formula, case, functional, remark, threshold H ion energy for any lasting displacement damage [eV], threshold He ion energy for any lasting displacement damage [eV], threshold B ion energy for any lasting displacement damage [eV], threshold F ion energy for any lasting displacement damage [eV], threshold Ar ion energy for any lasting displacement damage [eV], threshold As ion energy for any lasting displacement damage [eV]
HfO2, "lattice O atom given an initial recoil energy, baddeleyite-type P2_1/c (a < b < c, β = 99°), 3-fold coordinated by Hf, 192 atoms, T = 0 K, PKA direction [0.28 -0.91 -1], 45° from the direction toward a bonded neighbour, passing 0.3 Å from the O atom 2.5 Å ahead", r²SCAN molecular dynamics, this method missed its lab check in oxides; the pseudopotentials are a few % off in the closest collision; from the kinematics of one head-on collision with a free atom, 168, 58.4, 38.9, 37.7, 45.8, 64.5
BN, "recoiling B atom, hexagonal BN structure, bonded to 3 N, 192-atom cell at 0 K, at r2SCAN+rVV10's lattice, kicked along [-0.46 -0.54 1 -0.4], 46° from pointing at a bonded neighbour, on a line that passes 1.0 Å from the N atom 1.0 Å ahead", r²SCAN molecular dynamics, not checked against measurements; from the kinematics of one head-on collision with a free atom, 75.9, 30.0, 23.7, 25.6, 35.3, 53.8
MoS2, "lattice S atom given an initial recoil energy, 2H stacking, PKA with 3 bonded Mo, 150-atom cell, 0 K, lattice from r2SCAN+rVV10, launched along [0.8 -1 0.2 -0.14] (60° from a bonded neighbour), path 1.4 Å from the S atom 2.8 Å in front", r²SCAN molecular dynamics, not checked against measurements; from the kinematics of one head-on collision with a free atom, 106, 31.7, 16.6, 13.4, 12.7, 14.9